According to PET-OMat-S (machine-learned potential), Nb1 Si2 W1 in Immm (with the lattice vectors of TiNbSi2) has a B_0 of 176 GPa.
According to PBE0@PBE, Cd2 Mg1 S3 in P3m1 has a calculated band gap of 3.28 eV.
At the r²SCAN level, Cu1 Ti1 in P-6m2 (biaxial ε_∥ = -0.8%, (0001) plane) shows a density of states N(E) averaged over approximately E_F ± 0.2 eV of 0.988 states/eV per atom and a Fermi velocity averaged over the Fermi surface of 3.205 10⁵ m/s.
According to GW (G0W0 from PBEsol), Li2 O6 Sn1 W1 in P4/m (pressure: 10 GPa) has a calculated direct gap E_g,dir of 4.177 eV.
According to LDA, As1 Ni1 Sc1 in F-43m has a calculated direct gap E_g,dir of 1.342 eV.
At the PBE level, Bi2 Na2 O3 Se1 in Imm2 shows a ΔH_f of -1.11 eV per atom.
According to CHGNet 0.3.0+D3(BJ) (machine-learned potential), Li2TaAsO6 in R3 has a mean atomic volume of 10.3 Å³/atom.
At the PBEsol level, Br3 Ge1 Mg2 P1 in P4/mmm (remark: doubtful) shows a density of states N(E) averaged over approximately E_F ± 0.2 eV of 0.115 states/eV per atom.
At the AM05 level, Ag2Cu3NiSn2 in R3m (remark: doubtful: it includes the strain energy of another functional's geometry) shows a ΔH_f of 0.10 eV per atom.
According to PBE, Ag1 Au1 Cd6 in R-3m (with the lattice vectors of AuAgIn6) has a nearest-neighbor distance averaged over all atoms of 2.966 Å and an average Cd-site bond length (first coordination sphere) of 3.208 Å.
According to PBEsol, Ag3 Hg2 Zr3 in Pmm2 has a density of states N(E) averaged over approximately E_F ± 0.2 eV of 0.620 states/eV per atom.
According to PBEsol, a sheet of GeIn2Te4 (-1.5% biaxial strain in its plane) has a workfunction of 5.11 eV.